First-principles data

Ca2MgCoRh (C2/c) / MACE-MPA-0 (machine-learned potential) / modulus of rigidity (Hill average): 18.94 GPa / Young's modulus (Voigt–Reuss–Hill average): 49.87 GPa / highest zone-center phonon frequency of the computed cell: 268.7 cm^-1 / Poisson's ratio ν_H in the Hill approximation: 0.316 / v_L (polycrystal): 4.181 km s⁻¹ / transverse sound velocity v_t of the polycrystalline aggregate: 2.167 km s⁻¹
Na2ThAs2 (P-3m1), (10-11) surface, 17.2 Å film / PBEsol (remark: doubtful: the gap is so narrow that the bands may be crossed or inverted) / calculated lowest direct bandgap: 0.121 eV
TaNb7AsP7 (P2) / r²SCAN / a: 4.741 Å / unit-cell parameter b: 11.49 Å / c: 4.742 Å
Rb2TaCl6 (Fm-3m) / PET-MAD-S 1.6 (machine-learned potential) / v_L (polycrystal): 2.634 km s⁻¹ / transverse sound velocity v_t of the polycrystalline aggregate: 1.501 km s⁻¹ / θ_D from the mean sound velocity: 163.1 K
SrCa2In2Ge (Cmcm, orthorhombic), neutral indium vacancy, 36-atom cell, from the pure elements / PBEsol / formation energy: 1.33 eV
BaSrLa2V2O8 (Amm2) / MACE-MPA-0 (machine-learned potential) / highest zone-center phonon frequency of the computed cell: 602.0 cm^-1
SrHI, sulfur substitutional on iodine in a sheet, 1 in 8 / HSE06 / calculated largest spacing between adjacent energy levels near the Fermi level: 3.261 eV / calculated occupied-unoccupied gap: 1.625 eV / cell spin magnetic moment: 1 μ_B
CsSnTe2S (P-1, triclinic), potassium substitutional on cesium, 25% K / r²SCAN / a: 7.419 Å / unit-cell parameter b: 8.060 Å / c: 8.079 Å / mean dopant-site bond length (CN = 2): 3.269 Å / relative change in mean atomic volume: -1.461 %